Computed values

According to transition-state theory on HSE06-D3(BJ)//r2SCAN+rVV10 with a ωB97M-V cluster correction, the reaction O-H* + SiMe4 → O-SiMe3* + CH4 (first ligand exchange) on amorphous SiO2 with 4.1 OH per nm² (1.45 nm² cell) (remark: r2SCAN+rVV10 missed its lab check on barriers; one patch of a glass that a learned potential made; the reference surface relaxed to a lower form) has a log10 of the first-order rate constant in s⁻¹ for barrier crossing from the adsorbed state at 300 °C of -1.0 and a log10 of the first-order rate constant in s⁻¹ for barrier crossing from the adsorbed state at 400 °C of 1.2.
At the transition-state theory on rev-vdW-DF2//r2SCAN+rVV10 level, the etch step (*Ge)2Ge(OH)2 + H2O(g) + H2O(g) → (*Ge)Ge(OH)3 + *GeH + H2O(g) (H2O breaking the Ge-Ge back bond, with a second H2O as the proton's relay; once the site has reacted with 1 H2O) on Ge(100)-(2×1), with one H on each dimer atom (1.28 nm² cell) (remark: r2SCAN+rVV10 missed its lab check on barriers) shows a base-10 logarithm of the first-order rate constant in s⁻¹ for reaction of the adsorbed reactant at 25 °C of -22.0, a base-10 logarithm of the first-order rate constant in s⁻¹ for reaction of the adsorbed reactant at 250 °C of -7.5 and a base-10 logarithm of the first-order rate constant in s⁻¹ for reaction of the adsorbed reactant at 600 °C of 0.2.
At the transition-state theory on RPBE//r2SCAN+rVV10 level, the etch step (*Si)Si(OH)3 + H2O(g) + H2O(g) → *SiH + H2O(g) + Si(OH)4(g) (H2O breaking the last Si-Si back bond, with a second H2O as the proton's relay; once the site has reacted with 2 H2O) on (2×1)-reconstructed Si(100) carrying one H on every dimer atom (1.18 nm² supercell) (remark: r2SCAN+rVV10 missed its lab check on barriers; a higher saddle may lie on the way; the saddle may be that of another motion) shows a log10 of the first-order rate constant in s⁻¹ for reaction of the adsorbed reactant at 25 °C of -6.9, a log10 of the first-order rate constant in s⁻¹ for reaction of the adsorbed reactant at 250 °C of 1.3 and a log10 of the first-order rate constant in s⁻¹ for reaction of the adsorbed reactant at 600 °C of 5.7.
According to transition-state theory on r2SCAN+rVV10, the etch step *Ga + *NH + HF(g) + NH3(g) → *Ga-F + *NH-H + NH3(g) (HF splitting its H-F bond over Ga and NH, with NH3 as the proton's relay) on GaN(10-10), with one F on each top Ga and one H on each top N (0.99 nm² cell) (remark: not checked against measurements; a barrierless path may exist; a higher saddle may lie on the way; the products lie above the transition state; the saddle covers only a later part of the step) has a log10(k/s⁻¹) for barrier crossing from the start of the reaction path at 25 °C of -10.5, a log10(k/s⁻¹) for barrier crossing from the start of the reaction path at 250 °C of -0.6 and a log10(k/s⁻¹) for barrier crossing from the start of the reaction path at 600 °C of 4.6.